Calculated properties

At the MACE-MPA-0 (machine-learned potential) level, CuMo<sub>3</sub>TaW (#160) shows a K<sub>0</sub> of 243 GPa.

At the GGA-PBEsol level, ZrTiSiGe (Pmm2) (-3% uniaxial strain along [100]) shows a cell volume per atom of 16 Å³/atom.

According to PW91, CHf<sub>4</sub>N<sub>2</sub> (#67) (at 2.5 GPa) has a cell volume per atom of 14 Å³/atom.

According to RPBE, Al<sub>5</sub>W (#182) has a D(E) averaged from about 0.4 eV below to about 0.4 eV above E<sub>F</sub> of 0.181 states/eV per atom.

According to PBE+D3, BaS<sub>2</sub> (#139) has an electron effective mass m* of 0.50 m0.

At the GGA-PBE level, ClFe<sub>2</sub>P (#99) (remark: doubtful) shows a D(E) averaged from about 0.4 eV below to about 0.4 eV above E<sub>F</sub> of 0.774 states/eV per atom.

At the HSE06@PBE level, Hf<sub>2</sub>N<sub>2</sub>S (#194) (-1.5% biaxial strain in the (0001) plane) shows a computed minimum direct band gap of 3.134 eV.

According to GFN1-xTB (tight binding), Ga<sub>5</sub>InN<sub>8</sub>Sc<sub>2</sub> (#111) (remark: without LO-TO splitting) has a maximum zone-center phonon frequency (no LO-TO splitting) of 578 1/cm.